At the GGA-PBEsol level, the (001) surface of Y2HfN3 (I4/mmm) (14.1 Å film) shows a near-Fermi-level density of states (DOS, window half-width ≈ 0.2 eV) of 0.273 states/eV per atom.
At the PBEsol+SOC level, cobalt aluminum boride (Co₄AlB) (I422) shows a magnetic moment of 0.67 μB/atom.
At the GGA-PBEsol level, the (111) surface of rubidium zirconium bromide (Rb₂ZrBr₆) (Fm3̄m) (d_slab = 12.3 Å) shows a γ_surf of 0.05 J m⁻².
At the r²SCAN level, the neutral V_F defect in strontium palladium fluoride (SrPdF₆) (R3̄) (relative to the pure elements, supercell of 32 atoms) shows a formation energy E_f of 2.64 eV.
At the optPBE-vdW level, the (100) surface of lead telluride (PbTe₃) (P4/nmm) (d_slab = 11.2 Å) shows a workfunction of 4.55 eV.
According to r²SCAN, Lu₂Hf₄C₃N₃ (P2/m) has a near-Fermi-level density of states (DOS, window half-width ≈ 0.4 eV) of 0.145 states/eV per atom.
At the HSEsol level, a neutral Ca-on-Au antisite in SrCa3Au4 (P4/mmm) (32-atom cell) shows a near-Fermi-level density of states (DOS, window half-width ≈ 0.4 eV) of 0.555 states/eV per atom.
According to GGA-PBEsol, the (112̄0) surface of zirconium niobium carbide (ZrNb₃C₃) (R3m) (d_slab = 6.3 Å) has a γ_surf of 3.15 J m⁻².
At the PET-OMAD-S (machine-learned potential) level, the neutral Hᵢ defect in intermetallic La₃Ru₂ (R3̄c) (in the lanthanum-rich limit, using a cell of 30 atoms) shows a formation energy E_f of -0.67 eV.
According to GGA-PBEsol, Ru substituting for Fe in FeSi2 (P4/mmm) (1 in 8) has a near-Fermi-level density of states (DOS, window half-width ≈ 0.4 eV) of 0.402 states/eV per atom.
At the HSE level, Al₄As₃Sb (I2₁2₁2₁) shows a computed largest energy gap near the Fermi level of 1.930 eV and a computed energy gap between occupied and unoccupied states of 1.930 eV.
According to r²SCAN+D3(BJ)+SOC, the La_Sc defect in scandium oxide (Sc₃O) (R3̄c) (site fraction 1/24) has a ΔE_sub of 0.83 eV.
At the PET-OMat-S (machine-learned potential) level, the neutral V_B defect in manganese iron boride (Mn₂FeB₂) (P4/mbm) (relative to the pure elements, supercell of 40 atoms) shows a formation energy E_f of 1.62 eV.
According to HSE, intermetallic Ba₅Sr₄(100) (I4/mmm) (d_slab = 21.5 Å) has a computed energy gap of 0.00 eV.
At the r²SCAN level, the neutral V_Co defect in radium cobalt fluoride (RaCo₂F₆) (P3̄1m) (27-atom supercell) shows a total spin moment per cell of 17 μB and a maximum local spin moment of 2.991 μB.
According to r²SCAN+rVV10, In substituting for Zn (site 3 of 4) in Zn6SSe5 (Pmm2) (1 in 24) (remark: doubtful: it includes the strain energy of another functional's geometry) has a ΔE_sub of 1.78 eV.
According to r²SCAN, intermetallic Pt₁₂GaPbAl₂ (I4/mmm) has a density of 17.98 g/cc, an average distance from each atom to its closest neighbor of 2.741 Å, a lattice constant a of 5.590 Å, a c of 15.79 Å, an average distance from Pb to its 12 nearest neighbors of 2.857 Å and an average distance from Ga to its 12 nearest neighbors of 2.821 Å.
According to HSE, indium gallium nitride (InGa₅N₆) (C2) has a shortest interatomic distance d_min of 1.944 Å.
According to GGA-PBEsol, the (100) surface of nickel boride (Ni₃B) (Cmcm) (d_slab = 5.4 Å) has a near-Fermi-level density of states (DOS, window half-width ≈ 0.2 eV) of 0.975 states/eV per atom.
According to GGA-PBEsol, In₃AlSb₃As (Pm) has a highest zone-center phonon frequency of the computed cell of 307.4 1/cm and an enthalpy of mixing ΔH_mix from the Amm2 end members In₃AlSb₄ and In₃AlAs₄ of 16.23 meV atom⁻¹.
According to PET-MAD-S 1.6 (machine-learned potential), In₁₂C₂PN₃ (P1) has a bulk elastic modulus of 77 GPa.
At the HSE level, the neutral V_Ge defect (4-fold site) in calcium zinc aluminum germanide (Ca₂Zn₄AlGe₃) (P4̄m2) (40-atom supercell) shows a near-Fermi-level density of states (DOS, window half-width ≈ 0.4 eV) of 0.180 states/eV per atom.
At the HSE level, CdHg₄S₂Se₃(100) (Imm2) (d_slab = 6.4 Å) shows a conduction band minimum below the vacuum level of 4.29 eV.
According to r²SCAN, the Al_B defect in In₄GaBAs₆ (P1) (site fraction 1/4) has a lattice constant a of 4.115 Å, a unit-cell parameter b of 8.231 Å, a c of 9.361 Å, an average distance from the dopant site to its 4 nearest neighbors of 2.550 Å and a ΔV/V (per-atom volumes) of 1.340 %.
According to GGA-PBEsol, indium telluride (In₂Te) (P3̄m1) (remark: doubtful) has a near-Fermi-level density of states (DOS, window half-width ≈ 0.4 eV) of 0.307 states/eV per atom.
At the HSEsol level, Ge₂Si₃(110) (C2/c) (H-passivated thin film, t = 9.3 Å) shows a computed E_g^dir of 2.721 eV.
At the AM05 level, CaLa2Zn (P4/mmm) shows a near-Fermi-level density of states (DOS, window half-width ≈ 0.4 eV) of 1.252 states/eV per atom.
At the DFT-LDA level, the In_Sn defect in Mg₈SiSn₃ (Pm3̄m) (site fraction 1/6) (remark: doubtful: it includes the strain energy of another functional's geometry) shows a ΔE_sub of 0.59 eV.
At the PBEsol+SOC level, BaMnAs₂O₈ (C2/m) (remark: not the ground state) shows a maximum local spin moment of 2.669 μB and a max. abs. orbital moment on a single atom of 0.024 μB.
At the DFT-LDA level, the neutral Pd_In defect (next to 5 In and 6 Pd) in intermetallic PdIn (C2/m) (in the indium-rich limit, using a cell of 30 atoms) (remark: doubtful: it includes the strain energy of another functional's geometry) shows a formation energy E_f of 2.25 eV.
At the GGA-PBEsol level, Sn₄Hg₂S₃Te₃ (Pm) shows an average volume per atom of 28.6 Å³ per atom.
According to HISS, the (11-20) surface of CsMnBiCl6 (P312) (13.7 Å film) has a conduction band minimum below the vacuum level of 3.16 eV.